hybrid DFT (HSE06) gives the O_i-O_i complex in monoclinic gallium oxide (charge -1, spin 1/2, about Ci symmetry, nucleus: Ga with 6 O at 1.93 to 2.13 Å, 2.6 Å from the atom with the most spin, mean of 2 alike) (remark: this charge is never the stable one; the isotropic part lacks core polarization) a gallium-69 hyperfine parameter along the principal axis of weakest coupling of -2.74 MHz, a ⁶⁹Ga principal hyperfine coupling constant (second largest in magnitude) of -5.11 MHz and a ⁶⁹Ga principal hyperfine coupling constant (largest in magnitude) of -5.59 MHz.

hybrid DFT (HSE06) predicts that the point defect Ga_N in wurtzite gallium nitride (P63mc) (charge +1, spin 3/2, about C3v symmetry, nucleus: Ga with 4 N at 1.96 to 1.97 Å, 3.27 Å from the atom with the most spin) (remark: the isotropic part lacks core polarization) has a gallium-69 hyperfine parameter along the principal axis of weakest coupling of -11.1 MHz, a ⁶⁹Ga principal hyperfine coupling constant (second largest in magnitude) of -11.6 MHz and a ⁶⁹Ga principal hyperfine coupling constant (largest in magnitude) of -11.6 MHz.

hybrid DFT (HSE06) predicts that Mg on Zn's site next to interstitial O in InGaZnO4 (P2/m) (Ga and Zn ordered in rows, charge +1, spin 1/2, about Cs symmetry, nucleus: Ga with 5 O at 1.86 to 2.21 Å, 3.57 Å from the atom with the most spin, mean of 2 alike) (remark: the isotropic part lacks core polarization) has a gallium-69 hyperfine parameter along the principal axis of weakest coupling of -3.77 MHz, a ⁶⁹Ga principal hyperfine coupling constant (second largest in magnitude) of -4.70 MHz and a ⁶⁹Ga principal hyperfine coupling constant (largest in magnitude) of -4.73 MHz.